{"compound": "solid Sb2Cl10 (SMILES [Cl][Sb-]1([Cl])([Cl])([Cl])[Cl+][Sb-]([Cl])([Cl])([Cl])([Cl])[Cl+]1)", "system": "molecular crystal, space group P21/c, 4 formula units per primitive cell", "method": "rev-vdW-DF2", "d_avg(Sb–Cl) [angstrom]": 2.443, "intermolecular d_min(Cl···Cl) [angstrom]": 3.44, "closest intermolecular Sb···Cl contact [angstrom]": 4.31}
{"compound": "amorphous Ga-Zn mixed oxide with a molar Ga-to-Zn ratio of 5:1", "system": "O atom (bonded to 3 Ga; 3.47 Å from the defect) at an O vacancy (charge +2; the missing O was bonded to 4 Ga; nearest metals Ga at 1.9 Å, Ga at 2.1 Å, Ga at 2.2 Å, Ga at 2.4 Å and Ga at 3.6 Å)", "method": "r2SCAN meta-GGA", "remark": "not checked against measurements; a learned potential made the glass; without the cell's charged background, about 0.2 eV higher per unit of positive charge; with the core hole its sign may differ", "initial-state O 1s core-level binding energy shift relative to the O average in the defect-free film [eV]": 0.30, "initial-state chemical shift of the O 1s XPS binding energy from the same atom's defect-free value [eV]": 0.13}
{"compound": "gas-phase ligand exchange Cu(Me-amd) + AlCl3 → CuCl + Al(Me-amd)Cl2", "system": "Me-amd: N,N'-dimethylacetamidinate", "method": "transition-state theory with Eckart tunneling on PW6B95-D3(BJ)//ωB97X-D3(BJ)", "remark": "not checked against measurements; in ωB97M-V at 300 °C it's limited by collisions, so only an upper bound; overstated, as the saddle lies below the reactants; the pair may be trapped as a complex", "log₁₀ of the rate coefficient in cm³ molecule⁻¹ s⁻¹ at 100 °C in the high-pressure limit": -9.6, "log₁₀ of the rate coefficient in cm³ molecule⁻¹ s⁻¹ at 200 °C in the high-pressure limit": -9.5, "log₁₀ of the rate coefficient in cm³ molecule⁻¹ s⁻¹ at 300 °C in the high-pressure limit": -9.5, "log₁₀ of the rate coefficient in cm³ molecule⁻¹ s⁻¹ at 400 °C in the high-pressure limit": -9.5}
{"compound": "the reaction CH3NC(CH3)(O)NCH3* → Me-amd* + O* on Ru(10-15)", "system": "Me-amd: N,N'-dimethylacetamidinate", "method": "optB88-vdW//rev-vdW-DF2", "remark": "not checked against measurements", "ΔE of reaction with adsorbates at infinite separation [eV]": -1.44}
{"compound": "aqueous reaction Si(OH)3-NH2 + H2F3⁻ (Si–N scission, SiN_x cluster model)", "system": "with 3 extra explicit water molecules and 1 M etchant, via an associative route", "method": "PBE0-D3(BJ)/SMD//B3LYP-D4", "remark": "this method missed its lab check; ωB97M-V's Si-N barriers are far below those from measured etch rates", "ΔG‡ at 25 °C (maximum rise in G from the reactants or any prior minimum) [kJ/mol]": 28.9, "per-bond log10 TST rate (rate in s⁻¹) for 1 M etchant at T = 25 °C": 7.7}
{"compound": "interstitial N2 molecule in Ga2O3 (amorphous)", "system": "adjacent to a void, where the charge 0 state is an N2 molecule with no metal bound to either N, Fermi energy at the conduction band edge, relative to gaseous N2", "method": "r2SCAN meta-GGA", "remark": "a learned potential made the glass; not checked against measurements; without dispersion; one site in one model", "defect formation energy E^f[X^q] for q = 0 [eV]": 1.17}
{"compound": "SiCl4* ⟶ SiCl3* + Cl* dissociation on the mixed Ru/Si-terminated (110) facet of RuSi (CsCl type)", "method": "RPBE//rev-vdW-DF2", "remark": "DFT didn't follow the whole path; the reactant is unbound in this method, so this means little", "activation energy from the adsorbed reactant [eV]": 1.11}
{"compound": "InGaZnO4 in a low-density amorphous state at 4.75 g/cm³", "system": "O atom (neighbours Zn at 1.98 Å (which has 4 O), Zn at 1.99 Å (4 O), Zn at 2.02 Å (4 O), In at 2.07 Å (5 O)), quenched, defect-free, sample ID 5", "method": "HSE06 ΔSCF on r2SCAN geometries", "remark": "not checked against measurements; a learned potential made the glass", "oxygen 1s core-level binding energy minus its mean value in the film without defects [eV]": 0.20}